NbMo₂HfS₈ (P6̄m2) / PBE+D3(BJ) / formation energy from the elements: -1.11 eV/atom
La₂TiBiO₆ (R3) / DFT-PBE / formation energy from the elements: -2.75 eV/atom
Cs₂Cd₂Cl₃I₃ (P4̄m2) / PET-OMAD-S (machine-learned potential) / formation energy from the elements: -1.26 eV/atom
In₅AlP₄As₂ (P3m1) / SCAN (remark: doubtful: it includes the strain energy of another functional's geometry) / formation energy from the elements: -0.36 eV/atom
ZrSi₃O₈ (P3m1) / DFT-PBE / formation energy from the elements: -2.85 eV/atom
Cs₄Si₃Te₃ (Fmm2) / DFT-PBEsol / formation energy from the elements: -0.36 eV/atom
SbI4 (Imma) / vdW-DF / formation energy from the elements: -0.52 eV/atom
LaAgTi2O6 (P4/mmm) / DFT-PBEsol (remark: doubtful: it includes the strain energy of another functional's geometry) / formation energy from the elements: -2.77 eV/atom
In₂Al₂PAs₃ (R3m) / DFT-PBE (remark: doubtful: it includes the strain energy of another functional's geometry) / formation energy from the elements: -0.35 eV/atom
La2ScAlO6 (P4/mmm) / LAK (remark: doubtful: it includes the strain energy of another functional's geometry) / formation energy from the elements: -3.66 eV/atom
W₂MoO₉ (Cmmm) / MS2 (remark: doubtful: it includes the strain energy of another functional's geometry) / formation energy from the elements: -2.07 eV/atom
Ba2FeNbO6 (P4/mmm) / DFT (LDA) (remark: not the ground state; doubtful: it includes the strain energy of another functional's geometry) / formation energy from the elements: -3.00 eV/atom
InGaSbAs (Cm) / DFT (LDA) / formation energy from the elements: -0.16 eV/atom
ScZn₂Te₃H (P6̄m2) / optB88-vdW / formation energy from the elements: -0.47 eV/atom
In₄PAs₂Sb (Pm) / DFT-PBE (remark: doubtful: it includes the strain energy of another functional's geometry) / formation energy from the elements: -0.17 eV/atom
Mg₂SnPBr₃ (P4/mmm) / DFT (LDA) / formation energy from the elements: -1.01 eV/atom